Calculations on a regular C-C bond with an additional S near the polar 4H-SiC/SiO₂ interface (model 4) (1.1 Å into the 4H-SiC from its (0001) silicon-face interface with SiO₂ (interface 1)) with HSE06 (remark: one site in one model; this method missed its lab check) yield an isotropic S-33 hyperfine coupling constant of the atom with the largest spin density, charge state -1 of 54.2 MHz.